evGW0@r²SCAN run on KMg₄Sb₃ (space group R3̄m), biaxially strained by +2% in the (0001) plane finished: calculated E_g (direct) = 1.583 eV
PBEsol run on AuAg₂In (space group P4/mmm) finished: C13 = 99.12 GPa, C33 = 136.0 GPa, C44 = 36.39 GPa, isotropic Poisson ratio (VRH) = 0.396